r2SCAN+U gives F12Fe2Li3Pd (I4_1md) a largest altermagnetic splitting of 0.55 eV, a mean altermagnetic splitting of 0.217 eV and a lead of the best altermagnetic order over the best other of 3.4 meV per magnetic atom. HSE06 hybrid DFT predicts that Cl2In2O5Ra3 (I4/mmm) has a computed band gap of 2.51 eV. r2SCAN+rVV10 predicts that LiCu3HfS4 (P-43m) has a net moment of 0.00 μB per atom. DFT (PBE) gives TaOs2 (Fd-3m) a density of 19.34 g/cm³, an energy above competing phases of 175 meV/atom, a cohesive energy of 8.32 eV/atom and a states at Fermi level of 1.04 per eV per atom.